DFT results

Q: What does r²SCAN give for the (110) surface of Ca5Ag4Zn (P4/mmm) (10.3 Å film)?
A: The surface energy σ is 0.68 J m⁻².

Task: estimate the r²SCAN result for Ti₂Pt₂InBi (#122).
Answer: unit cell dimension a 6.258 angstrom, c lattice constant 12.56 angstrom, density ρ 10.93 g cm⁻³, mean distance to the closest neighbouring atom 2.668 angstrom and shortest nearest-neighbor distance 2.646 angstrom